First-principles data

According to DFT-HSE06, the (Cd$_{\mathrm{Ga}}$–P$_{\mathrm{N}}$) defect complex in hexagonal GaN (charge 0, spin 1/2, about Cs symmetry, nucleus: Cd with 3 N at 2.12 to 2.13 Å and 1 P at 2.42 Å, part of the defect, 2.42 Å from the atom with the most spin) (remark: the isotropic part lacks core polarization) has a ¹¹¹Cd principal hyperfine coupling of smallest magnitude of 146 MHz, a ¹¹¹Cd principal hyperfine coupling of intermediate magnitude of 377 MHz and a largest-magnitude eigenvalue of the ¹¹¹Cd hyperfine tensor A of 378 MHz. According to DFT-HSE06, a Cd$_{\mathrm{Ga}}$ center in β-Ga$_2$O$_3$ (charge +1, spin 1, on the Ga site with 6 O at a mean 2.00 Å, about Cs symmetry, nucleus: Cd with 6 O at 2.06 to 2.20 Å, part of the defect, 2.17 Å from the atom with the most spin) (remark: the isotropic part lacks core polarization) has a ¹¹¹Cd principal hyperfine coupling of smallest magnitude of 499 MHz, a ¹¹¹Cd principal hyperfine coupling of intermediate magnitude of 507 MHz and a largest-magnitude eigenvalue of the ¹¹¹Cd hyperfine tensor A of 531 MHz.